Calculated properties

silanol-terminated SiO2 (α-cristobalite, (101) face) with 4.9 single ≡Si–OH sites per nm², O atom (in C2H7O2Si; bonded to O and Si) of the adsorbed product of the step O-SiMe2(NMe2)* + H2O2 → O-SiMe2(OOH)* + HNMe2 (earlier: SiMe2(NMe2)2 binds at O-H and loses NMe2 as HNMe2), coverage 0.61 × 10¹⁴ cm⁻² by HSE06 ΔSCF on r²SCAN+rVV10 geometries (remark: its lab check passed, but had no case like this; the product may have lower forms; less sure, as electrons probably drifted into a level that the hole pulls down) -> core-level O 1s binding energy (from the vacuum level of the adsorbate-free surface, calibrated to one measured line) 538.88 eV, core-level O 1s binding-energy shift (relative to the substrate's own line) 0.93 eV